Computed values

PET-MAD-S 1.6 (machine-learned potential) predicts that the (11-20) facet of BaPdAg2 intermetallic (space group R-3m) (6.9 Å film) has a surface energy of 0.86 J/m². DFT-PBEsol gives Rb2LaOsO6 (rubidium lanthanum osmium oxide) (space group Fm-3m) a bulk modulus of 117 GPa. DFT-HSE06 gives an atomically thin sheet of Mo2S3Te (space group Pmc21) (2 layers) a calculated band gap of 0.84 eV. DFT-HSE06 predicts that the (110) facet of Zr3AlN (zirconium aluminum nitride) (space group Cmcm) (12.8 Å film) has a work function of 3.27 eV. DFT-PBEsol predicts that the (100) facet of Ca3Pt2Au intermetallic (space group Cmmm) (7.4 Å film) has a work function of 3.12 eV. rVV10 gives an atomically thin sheet of Cu2Bi2O2SSe (space group P4mm) (1 layer) (remark: doubtful) a work function of 5.85 eV. EV93 gives KPbBr3 (potassium lead bromide) (space group Cmcm) a hole mass (harmonic mean over directions) of 0.855 m_e. r2SCAN+SOC gives Ba3Ga2Ge2 (space group Immm) (remark: doubtful: it includes the strain energy of another functional's geometry) an energy of formation of -0.68 eV per atom. DFT-HSE06 predicts that the (10-11) surface of HfTi6Sn4 (space group R-3m) (14.3 Å film) has a calculated band gap of 0.00 eV. MS-PBEl predicts that Ta substituting for Al (6-fold site) in delta-Pd2Al3 (space group P-3m1) (1 in 27) (remark: doubtful: it includes the strain energy of another functional's geometry) has a substitution energy of 2.57 eV. r2SCAN+D3(BJ) predicts that BiGaSnTe (bismuth gallium tin telluride) (space group R3m) has a lattice constant a of 4.296 Å and a lattice constant c of 25.55 Å. r2SCAN+SOC gives a neutral Nb vacancy in K2NbRuO6 (potassium niobium ruthenium oxide) (space group Fm-3m) (40-atom cell) (remark: doubtful) a density of states within about 0.4 eV of the Fermi level of 0.273 states/eV per atom. SevenNet-l3i5+D3(BJ) (machine-learned potential) predicts that a neutral Se vacancy (site 6 of 7) in Sn2Ge2SSe7 (space group P3m1) (36-atom cell, from the pure elements) has a defect formation energy of 1.03 eV. HISS gives CoAu3Ni3 intermetallic (space group Imm2) a largest spin moment on one atom of 2.396 μB. PBEsol+DMFT gives a neutral Sc-on-Mn antisite in Sc2MnS4 (space group Fd-3m) (28-atom cell) (remark: not the ground state) a largest lasting moment of a d shell in the paramagnet of 4.744 μB and a largest instantaneous moment of a d shell of 4.772 μB. N12 gives neutral Sn on the Al site (4-fold site) in Ba3Sr2Al5Sn intermetallic (space group P-6m2) (33-atom cell) a density of states within about 0.4 eV of the Fermi level of 0.519 states/eV per atom. DFT-r2SCAN predicts that a vanadium substitutional on Ni in β1-Ni3Si (1 in 24) has a substitution energy of 0.54 eV. WC predicts that the (100) facet of MnZn2N3 (manganese zinc nitride) (space group Cmc21) (9.4 Å film) (remark: not the ground state) has a work function of 3.97 eV. DFT-PBEsol predicts that a (110)-oriented slab of Sn3AsTe2 (about 12 Å thick (on the ordered crystal's own axes), with Hf for the outermost Sn) has a work function of 3.88 eV. DFT-PBEsol predicts that the (10-10) facet of Sc3ZnAl3Ge2 (scandium zinc aluminum germanide) (space group P-62m) (11.7 Å film) has a work function of 3.45 eV. DFT-HSE06 gives a Ba substitutional on K in a sheet of KOsOBr4 (1 in 4) (remark: doubtful: this k-mesh is coarse for a metal) a work function of 6.70 eV. DFT-PBEsol predicts that Mg2SSe (110) (space group I-42d) (12.3 Å film) has an electron affinity of 3.42 eV. rVV10 gives a Sb substitutional on Se (site 2 of 2) in SeS (space group P212121) (1 in 16) a substitution energy of 0.15 eV. DFT-PBEsol predicts that the (100) surface of Mg4AgCu (space group I422) (9.7 Å film) (remark: doubtful) has a density of states within about 0.2 eV of the Fermi level of 0.405 states/eV per atom.